{"formula": "francium silver gold chloride Fr2AgAuCl6", "sg": "I4/mmm", "xc": "r2SCAN+rVV10 shifted to the HSE06 gap", "RI (long-wavelength limit)": 2.64, "high-frequency relative permittivity": 6.99, "long-wavelength birefringence": 0.972, "birefringence (λ = 589 nm)": 0.226, "optical absorption edge at 1 μm⁻¹ (direct transitions only) [eV]": 1.23, "calculated E_onset − E_g [eV]": 0.09}
{"formula": "red copper oxide", "sg": "Fd-3m", "xc": "r2SCAN shifted to the HSE06 gap", "RI (long-wavelength limit)": 1.76, "high-frequency relative permittivity": 3.09, "index of refraction at 589 nm": 1.82, "optical absorption edge at 1 μm⁻¹ (direct transitions only) [eV]": 4.36, "calculated E_onset − E_g [eV]": 1.71, "optical absorption edge at 10 μm⁻¹ (direct transitions only) [eV]": 4.89, "expt.": "Cu2O (Pn-3m): refractive index 2.94 (at 632.8 nm); Cu2O (cubic, Pn-3m): electronic permittivity 6.5"}
{"formula": "CsHS2O6F2", "sg": "C2/c", "xc": "r2SCAN shifted to the HSE06 gap", "RI (long-wavelength limit)": 1.49, "high-frequency relative permittivity": 2.23, "index of refraction at 589 nm": 1.50, "long-wavelength birefringence": 0.040, "birefringence (λ = 589 nm)": 0.042, "Abbe number (ν_d)": 85}
{"formula": "gold aluminum telluride AuAl5Te8", "sg": "P-42m", "xc": "r2SCAN+rVV10 shifted to the HSE06 gap", "RI (long-wavelength limit)": 2.84, "high-frequency relative permittivity": 8.08, "index of refraction at 589 nm": 3.23, "long-wavelength birefringence": 0.059, "birefringence (λ = 589 nm)": 0.133, "optical absorption edge at 1 μm⁻¹ (direct transitions only) [eV]": 1.81}
{"formula": "thallium nickel fluoride Tl2Ni3F8", "sg": "C2/m", "xc": "r2SCAN+U shifted to the HSE06 gap", "RI (long-wavelength limit)": 1.67, "high-frequency relative permittivity": 2.80, "index of refraction at 589 nm": 1.70, "long-wavelength birefringence": 0.035, "birefringence (λ = 589 nm)": 0.044, "Abbe number (ν_d)": 32}
{"formula": "sodium plutonium bromide NaPu2Br6", "sg": "R3", "xc": "r2SCAN+rVV10 shifted to the HSE06 gap", "RI (long-wavelength limit)": 2.17, "high-frequency relative permittivity": 4.72, "index of refraction at 589 nm": 1.87, "long-wavelength birefringence": 0.688, "birefringence (λ = 589 nm)": 0.353, "optical absorption edge at 1 μm⁻¹ (direct transitions only) [eV]": 0.93}
{"formula": "C22H30CoN12O8", "sg": "P-1", "xc": "r2SCAN+rVV10 shifted to the HSE06 gap", "RI (long-wavelength limit)": 1.66, "high-frequency relative permittivity": 2.76, "index of refraction at 589 nm": 1.68, "long-wavelength birefringence": 0.222, "birefringence (λ = 589 nm)": 0.233, "Abbe number (ν_d)": 43}
{"formula": "barium copper sulfide BaCu2S2", "sg": "P-3m1", "xc": "r2SCAN shifted to the HSE06 gap", "RI (long-wavelength limit)": 2.72, "high-frequency relative permittivity": 7.41, "index of refraction at 589 nm": 3.17, "long-wavelength birefringence": 0.159, "birefringence (λ = 589 nm)": 0.406, "optical absorption edge at 1 μm⁻¹ (direct transitions only) [eV]": 2.09}
{"formula": "C10H12N2NiO6S2", "sg": "P-1", "xc": "r2SCAN+rVV10 shifted to the HSE06 gap", "RI (long-wavelength limit)": 1.81, "high-frequency relative permittivity": 3.28, "index of refraction at 589 nm": 1.85, "long-wavelength birefringence": 0.302, "birefringence (λ = 589 nm)": 0.340, "Abbe number (ν_d)": 27}
{"formula": "Ag3PS3", "sg": "R3c", "xc": "r2SCAN shifted to the HSE06 gap", "RI (long-wavelength limit)": 2.63, "high-frequency relative permittivity": 6.93, "index of refraction at 589 nm": 2.86, "long-wavelength birefringence": 0.178, "birefringence (λ = 589 nm)": 0.237, "optical absorption edge at 1 μm⁻¹ (direct transitions only) [eV]": 2.75}
{"formula": "CsSr2PaO5", "sg": "Immm", "xc": "r2SCAN shifted to the HSE06 gap", "RI (long-wavelength limit)": 1.85, "high-frequency relative permittivity": 3.41, "index of refraction at 589 nm": 1.88, "long-wavelength birefringence": 0.063, "birefringence (λ = 589 nm)": 0.067, "Abbe number (ν_d)": 42}
{"formula": "Sr2ZnZrS5", "sg": "Cmc21", "xc": "r2SCAN shifted to the HSE06 gap", "RI (long-wavelength limit)": 2.46, "high-frequency relative permittivity": 6.04, "index of refraction at 589 nm": 2.68, "long-wavelength birefringence": 0.125, "birefringence (λ = 589 nm)": 0.173, "optical absorption edge at 1 μm⁻¹ (direct transitions only) [eV]": 2.19}
{"formula": "sodium bismuth selenide NaBiSe2", "sg": "R-3m", "xc": "r2SCAN shifted to the HSE06 gap+SOC", "RI (long-wavelength limit)": 3.38, "high-frequency relative permittivity": 11.4, "index of refraction at 589 nm": 3.94, "long-wavelength birefringence": 0.369, "birefringence (λ = 589 nm)": 0.495, "optical absorption edge at 1 μm⁻¹ (direct transitions only) [eV]": 1.29}
{"formula": "CsAc(SO4)2", "sg": "P2_1/m", "xc": "r2SCAN shifted to the HSE06 gap", "RI (long-wavelength limit)": 1.62, "high-frequency relative permittivity": 2.64, "index of refraction at 589 nm": 1.64, "long-wavelength birefringence": 0.015, "birefringence (λ = 589 nm)": 0.016, "Abbe number (ν_d)": 76}
{"formula": "Hg2P2O7·2H2O", "sg": "P-1", "xc": "r2SCAN shifted to the HSE06 gap", "RI (long-wavelength limit)": 1.74, "high-frequency relative permittivity": 3.01, "index of refraction at 589 nm": 1.76, "long-wavelength birefringence": 0.043, "birefringence (λ = 589 nm)": 0.047, "Abbe number (ν_d)": 39}
{"formula": "Ra2HfSnO6", "sg": "Fm-3m", "xc": "r2SCAN shifted to the HSE06 gap", "RI (long-wavelength limit)": 2.01, "high-frequency relative permittivity": 4.05, "index of refraction at 589 nm": 2.05, "Abbe number (ν_d)": 45, "optical absorption edge at 1 μm⁻¹ (direct transitions only) [eV]": 5.55, "calculated E_onset − E_g [eV]": 0.19}
{"formula": "MgAs2Te4", "sg": "R-3m", "xc": "r2SCAN+rVV10 shifted to the HSE06 gap", "RI (long-wavelength limit)": 4.87, "high-frequency relative permittivity": 23.7, "index of refraction at 589 nm": 5.79, "long-wavelength birefringence": 0.469, "birefringence (λ = 589 nm)": 0.575, "optical absorption edge at 1 μm⁻¹ (direct transitions only) [eV]": 1.18}
{"formula": "barium strontium bismuth selenide Ba2Sr2Bi2Se", "sg": "I4/mmm", "xc": "r2SCAN+rVV10 shifted to the HSE06 gap", "RI (long-wavelength limit)": 3.11, "high-frequency relative permittivity": 9.67, "index of refraction at 589 nm": 3.63, "long-wavelength birefringence": 0.176, "birefringence (λ = 589 nm)": 0.245, "optical absorption edge at 1 μm⁻¹ (direct transitions only) [eV]": 1.02}
{"formula": "sodium lithium manganese telluride NaLiMnTe2", "sg": "P3m1", "xc": "r2SCAN+rVV10 shifted to the HSE06 gap", "RI (long-wavelength limit)": 2.36, "high-frequency relative permittivity": 5.58, "index of refraction at 589 nm": 2.55, "long-wavelength birefringence": 0.031, "birefringence (λ = 589 nm)": 0.048, "optical absorption edge at 1 μm⁻¹ (direct transitions only) [eV]": 2.76}
{"formula": "CeB4O6(OH)2Cl", "sg": "Cc", "xc": "r2SCAN+U shifted to the HSE06 gap", "RI (long-wavelength limit)": 1.62, "high-frequency relative permittivity": 2.64, "index of refraction at 589 nm": 1.64, "long-wavelength birefringence": 0.032, "birefringence (λ = 589 nm)": 0.032, "Abbe number (ν_d)": 84}
{"formula": "gallium(I) tetrachloroaluminate", "sg": "Pnna", "xc": "r2SCAN+rVV10 shifted to the HSE06 gap", "RI (long-wavelength limit)": 1.83, "high-frequency relative permittivity": 3.36, "index of refraction at 589 nm": 1.88, "long-wavelength birefringence": 0.028, "birefringence (λ = 589 nm)": 0.030, "Abbe number (ν_d)": 27}
{"formula": "LaBi2TaO7", "sg": "Imma", "xc": "r2SCAN shifted to the HSE06 gap+SOC", "RI (long-wavelength limit)": 2.41, "high-frequency relative permittivity": 5.80, "index of refraction at 589 nm": 2.56, "long-wavelength birefringence": 0.052, "birefringence (λ = 589 nm)": 0.089, "optical absorption edge at 1 μm⁻¹ (direct transitions only) [eV]": 2.54}
{"formula": "Li2SmGdF8", "sg": "I-4", "xc": "r2SCAN shifted to the HSE06 gap", "RI (long-wavelength limit)": 1.47, "high-frequency relative permittivity": 2.15, "index of refraction at 589 nm": 1.47, "long-wavelength birefringence": 0.014, "birefringence (λ = 589 nm)": 0.015, "Abbe number (ν_d)": 120}
{"formula": "calcium zinc titanium oxide CaZn2Ti8O19", "sg": "P1", "xc": "r2SCAN shifted to the HSE06 gap", "RI (long-wavelength limit)": 2.24, "high-frequency relative permittivity": 5.03, "index of refraction at 589 nm": 2.32, "long-wavelength birefringence": 0.055, "birefringence (λ = 589 nm)": 0.058, "Abbe number (ν_d)": 22}